formula & symmetry & functional & remark & mean electron effective mass [electron masses] \\
\hline
CdZn5STe5 & Cm & DFT-r2SCAN & - & 0.15 \\
Sr3ZnN2O & P4/mmm & DFT-PBEsol & - & 0.54 \\
AlGa6AsSb6 & Imm2 & SG4 & doubtful: the gap is so narrow that the bands may be inverted & 0.02 \\
BiLaCa2O6 & C2/m & DFT-r2SCAN & - & 0.59 \\
YSc4AlN6 & P-3m1 & r2SCAN-L & doubtful: the gap is so narrow that the bands may be inverted & 0.27 \\
ScRhBr6 & C2 & rVV10 & doubtful & 2.01 \\
BiTlSe3 & R3m & r2SCAN+rVV10 & - & 0.23 \\
ordered AuAl0.5Ga0.5S2 & I-4 & WC & - & 0.10 \\
In2Ga2S2TeSe & Pm & DFT (LDA) & - & 0.27 \\
Cs3SbTe3 & R3m & MGGAC & - & 0.48 \\
HgZnS2 & Pmn21 & optPBE-vdW & - & 0.06 \\
AuN2Te & P-1 & r2SCAN+D3(BJ) & doubtful & 0.74 \\
Cs4HCl2Br & P2/m & DFT-PBEsol & doubtful & 0.67 \\
SnLi2Cs2O4 & C2/m & PBEsol+D3(BJ) & - & 0.45 \\
CaZrO3 (calcium zirconium trioxide) & R-3c & DFT-PBEsol & - & 0.70 \\
ordered RbSi0.5Ge0.5H3 & Pm & HISS & - & 0.64 \\
In2CuAgSe2S2 & P1 & DFT-r2SCAN & - & 0.07 \\
HgCdCaF6 & Imm2 & r2SCAN+D4 & - & 0.51 \\
ordered Cd0.25Zn0.75S0.75Se0.25 & R3m & r2SCAN+rVV10 & - & 0.17 \\
ordered Cd0.4Hg0.4Zn0.2S & Cm & DFT-PBEsol & - & 0.06 \\
Ga2CuAsSeS & C222_1 & HISS & - & 0.15 \\
MgBaO2 & P4/nmm & mBJ & - & 0.60 \\
ordered Mg0.5Cd0.5S0.25Te0.75 & Cm & DFT-HSE06 & - & 0.17 \\
SnTiGe2O8 & Imm2 & DFT-r2SCAN & - & 0.77 \\